Calculated properties

* NEt3 adsorbed on α-cristobalite SiO2(101) with 2.4 OSiMe3 and 2.4 OH per nm², coverage 0.61 per nm², intact: r²SCAN+rVV10 (remark: distant slab atoms move, so it may depend on the cell's size; one of several forms of this termination) shortest donor-H-to-acceptor distance in O-H···N hydrogen bonds from the surface 1.62 Å, largest adsorption-induced change in C-N bond length 0.018 Å, largest adsorption-induced change in C-H bond length -0.016 Å